1. the reactant complex of the gas-phase ligand exchange Si(CH3)2(OCH3)2 + Al(CH3)3 → Si(CH3)3(OCH3) + Al(CH3O)(CH3)2, singlet: ωB97X-D3(BJ) S − S(separated reactants) at 298 K and 1 bar -194.6 J/(mol K), overall charge on the first reactant's atoms by Hirshfeld (stockholder) partitioning 0.30 e
2. Si-H bond of SiF3-H oxidized by aqueous H2O2 in the presence of F⁻, stepwise oxidation mechanism, with 3 additional explicit waters, etchant as a preformed complex at 1 M: DLPNO-CCSD(T)/CBS//B3LYP-D4 plus ωB97M-V/SMD solvation (remark: this method missed its lab check) activation free energy at 25 °C (largest rise from the reactants or any earlier minimum, on or off the pathway) 81.8 kJ mol⁻¹, log10 k (Eyring, per bond, k in s⁻¹, 25 °C, 1 M preassociated etchant) -1.5
3. Pt (space group No. 225), Pt-site V impurity at the 60° dislocation (b = 1/2⟨110⟩), 1/2⟨110⟩(111) slip system, dislocation line along ⟨110⟩, one defect every 8.3 Å along the dislocation: DFT-PBEsol V nearest-neighbour distance at the dislocation core 2.65 angstrom, net charge of V at the dislocation core from Löwdin population analysis 0.36 e, distance from the dislocation core center to the most stable site 5.3 angstrom, ΔV/V (Voronoi) of its most favorable site in the clean core -1.1 %
4. rhombohedral LaAlO3 (space group R-3c), vacancy of O, net spin 1 μB at charge +1 and 0 μB at charge 0: DFT (r2SCAN) mass-weighted structural difference ΔQ = (Σ m_i ΔR_i²)^½ between charge states +1 and 0 1.94 amu^½ Å, maximum atomic displacement between charge states +1 and 0 0.09 angstrom
5. clean (-111)-oriented monoclinic HfO2 surface, C atom (bonded to 3 F and C; one of 2 alike) of intact adsorbed hexafluoroacetylacetone (enol), surface concentration Γ = 0.76 nm⁻²: HSE06 ΔSCF on r²SCAN+rVV10 geometries (remark: not checked against measurements; at best metastable, as a reacted form is lower) C 1s core-level shift relative to C bonded to 3 F and C in gas-phase Hhfac, averaged over 2 such atoms -1.32 eV
6. Ti in fcc Al at the Σ = 11 symmetric tilt boundary, GB plane (332), rotation axis [1-10], A = 1.12 nm² per solute: DFT-PBEsol (remark: only its sign in r2SCAN was checked against measurements; may depend on the cell's size) ΔW_sep per solute atom (Rice-Wang), as-cleaved solute site, negative for embrittlement 0.58 eV
7. aqueous cleavage of the Si-C bond of SiF3-CH2OH (a cluster model of a low-k film, as made or after a plasma) by acid hydrolysis with H3O⁺, 3 additional explicit water molecules, 1 M etchant, associative mechanism: DLPNO-CCSD(T)/CBS//B3LYP-D4 plus ωB97M-V/SMD solvation (remark: this method missed its lab check; probably too high, as the hydronium must stay beside the bond) Gibbs free energy of association of the separated reactants into the reactant complex at 25 °C 36.1 kJ mol⁻¹, free energy of TS1 with respect to the isolated reactants at 25 °C (Si–O formation with 2 H transfers) 74.5 kJ mol⁻¹, Gibbs free energy of the intermediate (adduct) relative to the separated reactants at 25 °C 54.4 kJ mol⁻¹, ΔG of TS2 relative to the separated reactants (Si–O formation, Si–C cleavage and H transfer, 25 °C) 183.3 kJ mol⁻¹, relative Gibbs energy of the post-reaction complex (25 °C, separated reactants as zero) -70.9 kJ mol⁻¹
8. GaP (space group No. 186), wurtzite phase, under uniaxial tensile stress in the [0001] direction: DFT (r2SCAN) transverse strain ε_[2-1-10] under an applied tensile strain of 15% -1.1 %, transverse strain ε_[2-1-10] under an applied tensile strain of 16.2% -1.1 %, transverse strain ε_[2-1-10] under an applied tensile strain of 17.5% -1.1 %
9. a-SiO2 surface at a free OH coverage of 1.4 per nm², one impact of a neutral 25 eV Kr atom, incident along the normal, aimed at a point 0.1 Å from the highest Si atom, on a line that passes 1.28 Å from O at the top and 1.96 Å from H 0.1 Å above the top, slab at 0 K, at the moment of the greatest force on the projectile: r²SCAN molecular dynamics (remark: one trajectory, not a mean; a learned potential made the glass) projectile force F_proj 26.3 eV/Å, projectile–Si nearest-neighbor distance 1.77 angstrom, depth of the incident particle beneath the highest host atom (negative when above) -0.58 angstrom
10. hydroxylated rutile-SnO2(110) carrying 4.7 terminal OH nm⁻² and 4.7 bridging OH nm⁻², reaction O-Sn(NMe2)3* → O-Sn(NMe2)(NMeCH2)* + HNMe2 (hydrogen transfer between ligands; following O-H* + Sn(NMe2)4 → O-Sn(NMe2)3* + HNMe2; the grafted Sn is bonded to one O and one OH of the surface), cell cross-section 1.29 nm² parallel to the surface: r²SCAN+rVV10 (remark: not checked against measurements; a structure isn't fully relaxed; sensitive to the slab's thickness; the starting surface has a lower form) reaction energy to separated products at the most favourable site found 2.02 eV
11. bixbyite In2O3, chromium on the indium site (Cr(In)), C2 In site, q = 0, 3 unpaired spins, 1×10²⁰ defects/cm³: HSE06 (partly with r²SCAN force constants) + T-matrix and Boltzmann transport (remark: the same calculation in r2SCAN missed its lab check; leaves out scattering by the defect's spin or reorientation) κ_L at 200 K 20.6 W m-1 K-1, κ_L at 400 K 8.98 W m-1 K-1, κ_L at 600 K 6.06 W m-1 K-1
12. Ga atom occupying an Ti site in amorphous Ti42C17N41, site average: PBEsol on r²SCAN geometries (remark: not checked against measurements; a learned potential made the glass; sites were chosen for an easy hop of the host's atom) solute–vacancy binding energy for an adjacent Ti vacancy (positive = attraction) 0.32 eV